When Zn2Fe3RhO8 (zinc iron rhodium oxide) (R-3m) is calculated with r2SCAN+U and HSE06, the static dielectric constant κ is 14.4.